First-principles data

Task: estimate the RPBE//rev-vdW-DF2 result for the surface step CH3N(CH3)CH2CHN(CH3)CH3* + O* → CH3N(CH3)CH2CN(CH3)CH3* + OH* on the (111) face of nickel.
Answer: activation barrier from the separately adsorbed reactants 1.34 eV